glassy Ga₁₂Te₈₈ by r²SCAN+rVV10 → formation energy -0.004 eV/atom
glassy Si₁₁Sb₉S₈₀ by r²SCAN+D3 (remark: a learned potential made the glass; the network and its density may be an artifact of the potential) → formation energy -0.229 eV/atom
glassy In₅Te₄₀Se₅₅ by r²SCAN+rVV10 → formation energy 0.013 eV/atom
amorphous Sb16S66.4Se17.6 by r²SCAN+D3 (remark: a learned potential made the glass; the network and its density may be an artifact of the potential) → formation energy -0.011 eV/atom
amorphous As15In9Se76 by r²SCAN+rVV10 → formation energy -0.099 eV/atom
amorphous Sb21Si5Se74 by r²SCAN+D3 (remark: a learned potential made the glass; the network and its density may be an artifact of the potential) → formation energy -0.134 eV/atom
glassy As₉Sb₁₈S₇₃ by r²SCAN+D3 (remark: a learned potential made the glass; the network and its density may be an artifact of the potential) → formation energy -0.074 eV/atom